Crystal	Space group	Functional	Remark	Electron effective mass [m_e]
monoclinic Nb<sub>3</sub>Ta<sub>3</sub>Li<sub>2</sub>O<sub>16</sub>	No. 5	DFT-r2SCAN	-	1.64
monoclinic In<sub>2</sub>RbCsI<sub>4</sub>	No. 5	DFT-PBEsol	doubtful	0.42
rhombohedral RhAuS<sub>2</sub>	No. 166	TASK	-	0.36
orthorhombic NbAlPb<sub>2</sub>O<sub>6</sub>	No. 25	DFT-r2SCAN	doubtful	0.87
FrK3Br4	Cmmm	DFT-r2SCAN	-	0.38
monoclinic Au<sub>2</sub>Rb<sub>5</sub>CsBr<sub>4</sub>	No. 12	DFT-PBEsol	doubtful	0.99
orthorhombic CdCu<sub>2</sub>GeS<sub>2</sub>Te<sub>2</sub>	No. 42	DFT-r2SCAN	doubtful: the gap is so narrow that the bands may be inverted	0.08
triclinic H<sub>2</sub>GaCl<sub>5</sub>	No. 1	r2SCAN+D3(BJ)	-	0.86